| compound | symmetry | system | theory | result |
|---|---|---|---|---|
| Sc3PtAu2 | #123 | - | MACE-MPA-0 (machine-learned potential) | VRH shear modulus G 39.92 GPa; Young's modulus (Voigt–Reuss–Hill average) 105.5 GPa; elastic tensor component C11 137.9 GPa; elastic tensor component C12 77.10 GPa; elastic tensor component C13 79.24 GPa; elastic tensor component C33 140.1 GPa |
| Cu2HgSnTe4 | #121 | biaxial ε∥ = -1.5%, (100) plane | PET-MAD-S 1.6+D3(BJ) (machine-learned potential) | V/N 29.5 Å³/atom |